Relaxed structures from a DFT study of interstitial H at the Al core of the 30° Shockley partial in AlSb (F-43m)

They can include metastable forms and reference structures, such as a clean host or a free molecule. Learned potentials proposed many of the starting structures, and made any amorphous part.

The defect in the perfect supercell (Al288HSb288, net moment 0.9 μB), relaxed in r2SCAN:
577
Lattice="22.7057 -21.4071 0 22.7057 21.4071 0 0 0 17.4789" pbc="T T T"
Sb 25.231 -15.162 -0.001
Al 27.753 -14.269 0
Sb 27.752 -11.593 0.001
Al 22.705 -10.703 -0.001
Al 30.274 -10.7 0.003
Sb 22.704 -8.027 0
Sb 30.275 -8.024 0.003
Al 17.657 -7.135 -0.001
Al 25.227 -7.134 0.001
Al 32.799 -7.132 0.007
Sb 17.654 -4.459 0
Sb 25.227 -4.458 0.001
Sb 32.797 -4.456 0.002
Sb 40.37 -4.458 0.017
Al 5.046 -3.571 0.002
Al 12.613 -3.567 -0.002
Al 20.175 -3.566 0.002
Al 27.753 -3.568 0.002
Sb 12.615 -0.89 -0.001
Sb 20.18 -0.889 0
Sb 42.899 -0.892 -0.002
Al 0.008 0.001 -0.001
Al 7.573 -0.001 -0.001
Al 15.136 0.004 -0.001
Al 22.703 0.002 -0.001
Sb 7.572 2.676 -0.001
Sb 15.138 2.681 0.001
Al 10.094 3.57 0.001
Al 17.66 3.574 0.002
Sb 10.093 6.246 0.002
Sb 17.659 6.251 0.006
Al 12.615 7.141 0.003
Al 20.183 7.14 0.003
Sb 12.614 9.817 0.005
Sb 20.181 9.816 0.006
Al 15.14 10.702 0.015
Al 22.706 10.705 0.003
Sb 15.142 13.374 0.025
Sb 22.705 13.381 0.005
Al 17.661 14.274 0.011
Al 25.228 14.27 0.001
Sb 25.229 16.946 0.004
Al 20.186 17.839 0.01
Al 35.323 -3.572 0.052
Al 21.448 -17.839 2.182
Sb 21.447 -15.162 2.182
Sb 29.016 -15.161 2.185
Al 16.399 -14.273 2.18
Al 23.969 -14.27 2.183
Sb 16.398 -11.595 2.181
Sb 23.968 -11.594 2.184
Sb 31.537 -11.591 2.188
Al 11.353 -10.705 2.179
Al 18.921 -10.703 2.183
Al 26.49 -10.701 2.186
Al 34.059 -10.695 2.19
Sb 11.352 -8.028 2.182
Sb 18.919 -8.026 2.183
Sb 26.489 -8.025 2.186
Sb 34.059 -8.019 2.194
Al 13.874 -7.135 2.183
Al 21.442 -7.134 2.184
Al 29.013 -7.132 2.188
Al 36.584 -7.125 2.208
Sb 6.31 -4.465 2.184
Sb 13.873 -4.458 2.184
Sb 21.439 -4.458 2.184
Sb 29.014 -4.456 2.188
Sb 36.576 -4.45 2.246
Al 8.831 -3.57 2.184
Al 16.394 -3.565 2.185
Al 23.962 -3.566 2.183
Al 31.54 -3.567 2.189
Al 39.1 -3.57 2.204
Sb 1.274 -0.893 2.18
Sb 8.833 -0.893 2.184
Sb 16.397 -0.888 2.184
Sb 23.966 -0.89 2.182
Sb 31.538 -0.89 2.173
Sb 39.111 -0.892 2.177
Al 3.793 0 2.182
Al 11.354 0.001 2.184
Al 18.919 0.004 2.184
Al 26.49 0 2.179
Al 34.063 -0.001 2.153
Al 41.632 0 2.18
Sb 3.789 2.676 2.182
Sb 11.355 2.678 2.185
Sb 18.922 2.68 2.186
Sb 26.49 2.677 2.179
Sb 34.059 2.677 2.169
Sb 41.632 2.677 2.179
Al 6.311 3.57 2.184
Al 13.877 3.573 2.186
Al 21.446 3.571 2.184
Al 29.014 3.565 2.174
Al 36.583 3.566 2.175
Sb 13.877 6.25 2.188
Sb 21.445 6.247 2.186
Sb 29.013 6.243 2.177
Sb 36.583 6.243 2.177
Al 8.832 7.141 2.186
Al 16.398 7.144 2.194
Al 23.97 7.135 2.183
Al 31.533 7.141 2.169
Sb 16.396 9.821 2.205
Sb 23.969 9.812 2.186
Sb 31.535 9.815 2.176
Al 18.92 10.71 2.193
Al 26.492 10.701 2.183
Sb 18.919 13.385 2.198
Sb 26.491 13.377 2.185
Al 21.443 14.273 2.192
Al 29.015 14.264 2.183
Sb 21.439 16.949 2.199
Al 23.964 17.838 2.19
Sb 35.331 -0.901 4.317
Al 32.792 3.59 4.345
Sb 22.713 -18.729 4.365
Al 25.234 -17.837 4.367
Sb 17.663 -15.161 4.365
Sb 25.233 -15.161 4.368
Al 20.185 -14.27 4.367
Al 27.754 -14.268 4.369
Sb 12.615 -11.593 4.364
Sb 20.183 -11.593 4.367
Sb 27.753 -11.592 4.37
Al 15.137 -10.702 4.365
Al 22.706 -10.702 4.369
Al 30.275 -10.697 4.373
Sb 15.136 -8.026 4.367
Sb 22.704 -8.026 4.369
Sb 30.275 -8.022 4.373
Al 10.091 -7.14 4.368
Al 17.658 -7.134 4.368
Al 25.227 -7.134 4.37
Al 32.797 -7.124 4.381
Sb 10.091 -4.462 4.369
Sb 17.656 -4.457 4.368
Sb 25.221 -4.458 4.368
Sb 32.81 -4.449 4.37
Sb 40.341 -4.448 4.403
Al 5.048 -3.57 4.369
Al 12.613 -3.568 4.37
Al 20.179 -3.565 4.369
Al 27.743 -3.566 4.368
Sb 5.052 -0.893 4.368
Sb 12.615 -0.891 4.37
Sb 20.18 -0.889 4.368
Sb 27.751 -0.889 4.363
Sb 42.91 -0.891 4.355
Al 0.015 0.002 4.363
Al 7.572 0 4.369
Al 15.137 0.003 4.37
Al 22.703 0.002 4.366
Al 30.276 0.002 4.359
Al 37.849 0.004 4.362
Sb 7.572 2.677 4.369
Sb 15.138 2.68 4.371
Sb 22.707 2.678 4.368
Sb 30.275 2.68 4.359
Sb 37.848 2.68 4.359
Al 10.094 3.572 4.37
Al 17.661 3.571 4.372
Al 25.232 3.567 4.368
Al 40.371 3.569 4.365
Sb 10.094 6.249 4.371
Sb 17.662 6.248 4.375
Sb 25.23 6.243 4.368
Sb 32.794 6.261 4.353
Al 12.616 7.144 4.373
Al 20.185 7.139 4.372
Al 27.754 7.133 4.365
Al 35.322 7.137 4.362
Sb 12.615 9.821 4.375
Sb 20.184 9.815 4.375
Sb 27.753 9.809 4.368
Al 15.132 10.73 4.388
Al 22.707 10.705 4.372
Al 30.277 10.694 4.37
Sb 15.123 13.41 4.406
Sb 22.707 13.38 4.374
Sb 30.276 13.373 4.37
Al 17.65 14.284 4.381
Al 25.23 14.27 4.371
Sb 25.232 16.946 4.371
Al 20.165 17.84 4.383
Al 35.351 -3.585 4.479
Al 34.045 0.064 6.438
Al 21.45 -17.836 6.55
Al 16.4 -14.268 6.549
Al 31.524 -3.564 6.538
Sb 31.542 -0.884 6.54
Sb 39.149 -0.9 6.519
Al 26.484 -0.002 6.548
Al 41.656 0.002 6.537
Sb 34.047 2.727 6.531
Sb 41.636 2.68 6.549
Al 36.587 3.57 6.544
Sb 29.015 6.241 6.55
Sb 36.584 6.249 6.547
Sb 21.449 -15.16 6.551
Sb 29.017 -15.16 6.554
Al 23.971 -14.269 6.553
Sb 16.398 -11.592 6.55
Sb 23.968 -11.593 6.554
Sb 31.539 -11.588 6.557
Al 18.921 -10.701 6.552
Al 26.49 -10.7 6.555
Al 34.06 -10.688 6.559
Sb 11.352 -8.032 6.553
Sb 18.919 -8.025 6.553
Sb 26.488 -8.024 6.556
Sb 34.071 -8.012 6.559
Al 13.874 -7.139 6.553
Al 21.441 -7.134 6.554
Al 29.011 -7.13 6.557
Al 36.571 -7.03 6.582
Sb 6.308 -4.462 6.554
Sb 13.874 -4.461 6.554
Sb 21.438 -4.458 6.553
Sb 29 -4.453 6.553
Al 8.83 -3.57 6.554
Al 16.396 -3.567 6.554
Al 23.96 -3.567 6.553
Al 39.01 -3.584 6.58
Sb 1.269 -0.891 6.552
Sb 8.833 -0.892 6.554
Sb 16.398 -0.89 6.554
Sb 23.961 -0.891 6.55
Al 3.79 0 6.553
Al 11.354 0.002 6.554
Al 18.921 0.002 6.555
Sb 3.789 2.677 6.552
Sb 11.355 2.679 6.555
Sb 18.922 2.679 6.556
Sb 26.494 2.675 6.551
Al 6.311 3.57 6.553
Al 13.877 3.573 6.556
Al 21.446 3.569 6.554
Al 29.02 3.565 6.552
Sb 21.446 6.246 6.556
Sb 13.877 6.251 6.557
Al 8.832 7.143 6.556
Al 16.399 7.144 6.558
Al 23.97 7.135 6.554
Al 31.544 7.114 6.56
Sb 16.398 9.82 6.562
Sb 23.968 9.811 6.556
Sb 31.539 9.797 6.556
Al 18.921 10.712 6.56
Al 26.491 10.701 6.554
Al 34.058 10.696 6.553
Sb 18.919 13.387 6.562
Sb 26.491 13.378 6.555
Al 21.442 14.274 6.558
Al 29.013 14.267 6.554
Sb 21.446 16.95 6.558
Al 23.968 17.84 6.555
Sb 36.461 -4.362 6.781
Sb 35.443 -0.72 8.528
Sb 22.711 -18.729 8.736
Al 25.233 -17.838 8.737
Sb 25.231 -15.162 8.738
Sb 17.672 -15.144 8.734
Al 20.192 -14.261 8.737
Al 27.753 -14.27 8.739
Sb 12.613 -11.605 8.737
Sb 20.185 -11.588 8.737
Sb 27.75 -11.595 8.74
Al 15.134 -10.71 8.738
Al 22.707 -10.7 8.739
Al 30.272 -10.7 8.741
Sb 15.134 -8.031 8.738
Sb 22.702 -8.025 8.739
Sb 30.27 -8.025 8.743
Al 10.091 -7.14 8.738
Al 17.656 -7.138 8.739
Al 25.224 -7.135 8.74
Al 32.796 -7.133 8.737
Sb 10.091 -4.462 8.739
Sb 17.656 -4.46 8.739
Sb 25.217 -4.46 8.738
Sb 32.724 -4.463 8.739
Sb 40.363 -4.449 8.733
Al 5.046 -3.569 8.739
Al 12.613 -3.569 8.739
Al 20.178 -3.568 8.74
Al 27.741 -3.573 8.744
Sb 5.05 -0.892 8.738
Sb 12.615 -0.891 8.739
Sb 20.181 -0.891 8.739
Sb 27.743 -0.895 8.729
Sb 42.898 -0.889 8.734
Al 0.007 0.002 8.737
Al 7.571 0.001 8.739
Al 15.137 0.002 8.739
Al 22.705 0 8.738
Al 30.262 0.006 8.719
Al 37.951 0.066 8.692
Sb 7.572 2.678 8.739
Sb 15.138 2.68 8.74
Sb 22.706 2.676 8.738
Sb 30.289 2.68 8.73
Sb 37.867 2.728 8.738
Al 10.093 3.572 8.74
Al 17.661 3.572 8.741
Al 25.231 3.565 8.737
Al 40.386 3.593 8.734
Sb 10.094 6.249 8.741
Sb 17.66 6.249 8.742
Sb 25.23 6.242 8.738
Sb 32.805 6.205 8.742
Al 12.615 7.145 8.742
Al 20.184 7.14 8.741
Al 27.755 7.13 8.737
Al 35.317 7.12 8.74
Sb 12.615 9.822 8.743
Sb 20.183 9.816 8.743
Sb 27.752 9.808 8.738
Al 15.136 10.719 8.745
Al 22.706 10.705 8.741
Al 30.276 10.695 8.737
Sb 15.132 13.395 8.736
Sb 22.705 13.381 8.742
Sb 30.275 13.374 8.738
Al 17.655 14.283 8.748
Al 25.228 14.271 8.74
Sb 25.229 16.947 8.74
Al 20.179 17.842 8.74
Al 32.842 3.509 8.802
Al 35.055 -3.266 9.205
H 34.228 -2.448 10.623
Al 34.113 -0.657 10.825
Al 21.449 -17.839 10.922
Sb 21.446 -15.163 10.922
Sb 29.016 -15.16 10.924
Al 16.386 -14.29 10.92
Al 23.968 -14.274 10.924
Sb 16.392 -11.608 10.922
Sb 23.962 -11.6 10.924
Sb 31.537 -11.589 10.926
Al 18.915 -10.71 10.923
Al 26.483 -10.712 10.926
Al 34.059 -10.69 10.928
Sb 11.352 -8.033 10.922
Sb 18.915 -8.031 10.924
Sb 26.474 -8.04 10.926
Sb 34.058 -8.012 10.928
Al 28.995 -7.154 10.929
Al 13.873 -7.139 10.923
Al 21.439 -7.138 10.925
Al 36.586 -7.13 10.929
Sb 6.308 -4.463 10.923
Sb 13.873 -4.461 10.923
Sb 21.437 -4.461 10.925
Sb 28.958 -4.488 10.942
Al 8.829 -3.57 10.923
Al 16.395 -3.568 10.924
Al 23.96 -3.569 10.926
Al 31.465 -3.593 10.925
Al 39.125 -3.563 10.93
Sb 1.267 -0.891 10.922
Sb 8.832 -0.892 10.923
Sb 16.398 -0.89 10.924
Sb 23.965 -0.893 10.923
Sb 31.468 -0.921 10.904
Sb 39.114 -0.883 10.911
Al 3.788 0 10.923
Al 11.354 0.001 10.924
Al 18.92 0.002 10.924
Al 26.49 -0.003 10.92
Al 41.635 0.003 10.918
Sb 34.066 2.412 10.908
Sb 3.788 2.677 10.922
Sb 11.355 2.679 10.924
Sb 18.922 2.679 10.925
Sb 26.492 2.673 10.92
Sb 41.634 2.681 10.919
Al 36.501 3.511 10.915
Al 6.31 3.57 10.924
Al 13.877 3.573 10.925
Al 21.445 3.569 10.924
Al 29.019 3.555 10.916
Sb 21.445 6.246 10.925
Sb 29.017 6.235 10.919
Sb 36.572 6.206 10.917
Sb 13.877 6.25 10.926
Al 8.832 7.141 10.926
Al 16.399 7.144 10.927
Al 23.968 7.135 10.923
Al 31.544 7.118 10.917
Sb 16.397 9.821 10.929
Sb 23.967 9.812 10.925
Sb 31.537 9.8 10.92
Al 18.921 10.71 10.929
Al 26.49 10.701 10.923
Al 34.058 10.695 10.921
Sb 18.92 13.385 10.93
Sb 26.49 13.378 10.924
Al 21.443 14.275 10.928
Al 29.013 14.267 10.923
Sb 21.443 16.951 10.926
Al 23.966 17.84 10.925
Sb 36.62 -4.461 10.997
Al 32.844 3.507 13.023
Sb 22.711 -18.73 13.107
Al 25.233 -17.839 13.108
Sb 17.661 -15.165 13.104
Sb 25.231 -15.163 13.108
Al 20.182 -14.273 13.106
Al 27.753 -14.27 13.11
Sb 12.614 -11.607 13.103
Sb 20.18 -11.597 13.108
Sb 27.752 -11.594 13.11
Al 15.134 -10.71 13.106
Al 22.702 -10.705 13.109
Al 30.275 -10.7 13.113
Sb 15.134 -8.032 13.107
Sb 22.699 -8.029 13.11
Sb 30.275 -8.025 13.112
Al 10.09 -7.141 13.107
Al 17.656 -7.138 13.109
Al 25.221 -7.138 13.112
Al 32.796 -7.119 13.115
Sb 10.09 -4.463 13.108
Sb 17.655 -4.46 13.109
Sb 25.208 -4.462 13.117
Sb 40.374 -4.452 13.123
Sb 32.807 -4.444 13.096
Al 5.046 -3.569 13.108
Al 12.612 -3.569 13.108
Al 20.178 -3.567 13.11
Al 27.728 -3.573 13.122
Sb 5.05 -0.892 13.107
Sb 12.615 -0.891 13.108
Sb 20.18 -0.89 13.109
Sb 27.748 -0.895 13.106
Sb 42.896 -0.889 13.105
Al 0.006 0.001 13.107
Al 7.571 0 13.108
Al 15.137 0.002 13.109
Al 22.704 0 13.108
Al 30.271 0.003 13.103
Al 37.866 0.007 13.107
Sb 7.572 2.677 13.108
Sb 15.138 2.68 13.109
Sb 22.706 2.677 13.108
Sb 30.291 2.677 13.098
Sb 37.842 2.681 13.09
Al 10.093 3.571 13.109
Al 17.66 3.572 13.11
Al 25.23 3.565 13.105
Al 40.363 3.566 13.102
Sb 10.093 6.248 13.11
Sb 17.66 6.249 13.111
Sb 25.229 6.242 13.107
Sb 32.806 6.203 13.088
Al 12.615 7.143 13.111
Al 20.183 7.139 13.111
Al 27.754 7.13 13.102
Al 35.318 7.119 13.096
Sb 12.615 9.82 13.112
Sb 20.182 9.815 13.113
Sb 27.751 9.807 13.106
Al 15.139 10.71 13.118
Al 22.705 10.705 13.11
Al 30.275 10.694 13.104
Sb 15.137 13.385 13.12
Sb 22.705 13.381 13.112
Sb 30.274 13.373 13.107
Al 17.66 14.278 13.116
Al 25.228 14.271 13.11
Sb 25.229 16.947 13.109
Al 20.189 17.842 13.118
Al 35.357 -3.592 13.183
Sb 35.371 -0.92 13.151
Al 21.445 -17.84 15.291
Sb 21.445 -15.163 15.291
Sb 29.015 -15.163 15.295
Al 16.396 -14.276 15.289
Al 23.968 -14.271 15.293
Sb 16.397 -11.598 15.291
Sb 23.966 -11.595 15.293
Sb 31.536 -11.594 15.297
Al 18.918 -10.705 15.293
Al 26.489 -10.703 15.295
Al 34.058 -10.698 15.298
Sb 11.352 -8.033 15.29
Sb 18.917 -8.029 15.294
Sb 26.488 -8.027 15.295
Sb 34.058 -8.023 15.299
Al 36.588 -7.151 15.32
Al 13.873 -7.139 15.292
Al 21.439 -7.136 15.295
Al 29.012 -7.134 15.296
Sb 6.307 -4.462 15.293
Sb 13.873 -4.461 15.293
Sb 21.434 -4.46 15.297
Sb 29.013 -4.458 15.296
Al 8.829 -3.569 15.293
Al 16.395 -3.567 15.293
Al 23.955 -3.568 15.301
Al 31.543 -3.575 15.286
Al 39.107 -3.572 15.312
Sb 1.267 -0.892 15.292
Sb 8.833 -0.892 15.292
Sb 16.397 -0.89 15.293
Sb 23.962 -0.892 15.293
Sb 31.54 -0.896 15.281
Sb 39.119 -0.894 15.292
Al 3.789 -0.001 15.293
Al 11.354 0.002 15.293
Al 18.92 0.004 15.294
Al 26.487 -0.002 15.289
Al 34.06 0.004 15.281
Al 41.638 -0.001 15.293
Sb 3.789 2.676 15.293
Sb 11.355 2.679 15.294
Sb 18.92 2.681 15.295
Sb 26.494 2.674 15.288
Sb 34.056 2.679 15.269
Sb 41.629 2.675 15.287
Al 6.31 3.568 15.294
Al 13.877 3.573 15.294
Al 21.444 3.57 15.293
Al 29.02 3.562 15.28
Al 36.582 3.556 15.281
Sb 13.876 6.249 15.296
Sb 21.444 6.247 15.295
Sb 29.015 6.239 15.286
Sb 36.581 6.237 15.285
Al 8.831 7.138 15.296
Al 16.399 7.141 15.298
Al 23.967 7.136 15.292
Al 31.544 7.112 15.272
Sb 16.399 9.816 15.303
Sb 23.966 9.812 15.295
Sb 31.539 9.795 15.283
Al 18.922 10.708 15.3
Al 26.489 10.701 15.291
Al 34.058 10.695 15.288
Sb 18.921 13.384 15.301
Sb 26.489 13.378 15.294
Al 21.444 14.273 15.299
Al 29.012 14.268 15.291
Sb 21.449 16.949 15.302
Al 23.971 17.839 15.297
Sb 36.594 -4.485 15.367
Sb 22.71 -18.73 17.475
Al 25.232 -17.838 17.477
Sb 17.661 -15.164 17.474
Al 20.183 -14.272 17.476
Sb 12.614 -11.599 17.474
Sb 20.182 -11.595 17.477
Al 15.136 -10.706 17.475
Sb 15.135 -8.028 17.477
Al 10.091 -7.139 17.475
Sb 10.091 -4.462 17.477
Sb 5.052 -0.894 17.476
Sb 27.752 -0.892 17.472
Sb 35.326 -0.895 17.458
Al 30.277 -0.003 17.466
Al 37.848 -0.002 17.471
Sb 22.706 2.678 17.477
Sb 30.277 2.674 17.468
Sb 37.846 2.675 17.47
Al 25.23 3.567 17.473
Al 32.802 3.563 17.46
Al 40.367 3.566 17.473
Sb 25.229 6.244 17.475
Sb 32.798 6.241 17.468
Al 27.753 7.133 17.471
Al 35.322 7.13 17.469
Sb 27.752 9.809 17.474
Al 30.276 10.697 17.467
Sb 30.275 13.375 17.473
